Y2MnAsO8 [I-4m2], (100) surface, 3.5 Å film; HSE; surface energy 0.64 J/m²
CdO [P63/mmc], (0001) surface, 11.8 Å film; LDA; electron affinity 5.39 eV
Sr2PtH4 [I4/mmm], Ag substituting for Pt, 1 in 5; r2SCAN+rVV10; substitution energy 1.72 eV
MoAl₁₂ [No. 204]; SCAN+rVV10 (remark: doubtful); density of states within about 0.4 eV of the Fermi level 0.301 states/eV per atom
BaZrP₂ [No. 166], (112̄0)-oriented surface, 3.9 Å thick layer; TM; electron affinity 2.69 eV
Y2IrAuC [P4/mmm], Ni substituting for Au, 25% Ni; MGGAC; density of states within about 0.4 eV of the Fermi level 0.376 states/eV per atom
Sc₂HfIn [No. 123], lutetium-on-scandium substitution, sublattice concentration 1/16; r²SCAN; density of states within about 0.4 eV of the Fermi level 0.914 states/eV per atom
MgRh₂Si [No. 123], neutral rhodium-on-silicon antisite defect, 32-atom simulation cell; OFR2; density of states within about 0.4 eV of the Fermi level 0.400 states/eV per atom
In₅AlP₄As₂ [No. 6], cadmium-on-aluminum substitution, sublattice concentration 1/4; MACE-MPA-0 (machine-learned potential); substitution energy 0.85 eV
beta-Mn-type Mo₃Al₂C, (001)-oriented surface, 5.1 Å thick layer; r2SCAN+SOC; work function 4.21 eV
Nb3N [Pnma], (001) surface, 8.1 Å film; HSE; density of states within about 0.2 eV of the Fermi level 0.501 states/eV per atom
Ga2Al2SbP3 [Pm]; LDA; hole mass (harmonic mean over directions) 0.206 m_e; energy of mixing from GaAlSb2 and GaAlP2 in the R3m structure 47.24 meV/atom
Ir₄Ni₅ [No. 139], (110)-oriented surface, 16.5 Å thick layer; r²SCAN; density of states within about 0.2 eV of the Fermi level 1.504 states/eV per atom
Ir₃Zn [No. 139], (100)-oriented surface, 7.6 Å thick layer; vdW-DF; work function 4.97 eV
CaRuFeSi₂ [No. 119], osmium-on-iron substitution, sublattice concentration 1/5; MACE-MPA-0 (machine-learned potential); substitution energy -0.19 eV
Ba₂Mg₃Zn [No. 166], cadmium-on-magnesium substitution, sublattice concentration 1/12; r²SCAN; lattice constant a 6.379 Å; lattice constant c 16.02 Å; mean distance from the doped site to its 6 nearest neighbours 3.249 Å; change in volume per atom -0.856 %
Au₃CuIn, (100)-cut slab, film thickness ~8 Å, plane indexed on the ordered lattice; r²SCAN; density of states within about 0.2 eV of the Fermi level 0.356 states/eV per atom
CrFe₅Al₄ [No. 123], neutral vacancy on the iron sublattice (site 1 of 3), 40-atom simulation cell; GGA-PBEsol; density of states within about 0.4 eV of the Fermi level 1.063 states/eV per atom; spin polarisation near the Fermi level -37.16 %; net spin moment of the cell 5.112 μB; largest spin moment on one atom 0.802 μB
CaLa₂Se₄ [No. 122], iodine-on-selenium substitution, sublattice concentration 1/16; r²SCAN; substitution energy 1.89 eV
Ag₂HfCl₆ [No. 162], two-dimensional structure, 2-layer; HISS+SOC; ionization potential 8.50 eV
V₅Si₃ [No. 193], titanium-on-vanadium substitution (15-fold site), sublattice concentration 1/20; r2SCAN+rVV10 (remark: doubtful: the cells may be in different spin or electronic states, so their differences needn't come from the stated change); spin polarisation near the Fermi level -1.28 %; net spin moment of the cell 0.358 μB; largest spin moment on one atom 0.958 μB
N₅S₅Cl [No. 15], iodine-on-chlorine substitution, sublattice concentration 1/4; rVV10; theoretical widest gap near the Fermi level 0.981 eV; theoretical gap between filled and empty levels 0.981 eV
KAuCdS₂ [No. 13], (010)-oriented surface, 21.4 Å thick layer; r²SCAN; electron affinity 2.66 eV
Sn₂BiSbSe₂S₃ [No. 8]; r2SCAN-L (remark: doubtful: it includes the strain energy of another functional's geometry); energy of mixing from Sn2BiSbSe5 and Sn2BiSbS5 in the Cm structure 1.727 meV/atom